Within RPBE, Zr at the Σ3 (111)[1-10] symmetric tilt grain boundary in fcc Al (one solute atom per 0.83 nm²) (remark: the same calculation in r2SCAN missed its lab check; may depend on the cell's size) is found to have a segregation energy from a substitutional site in bulk Al (negative if bound) (most stable site) of -0.12 eV.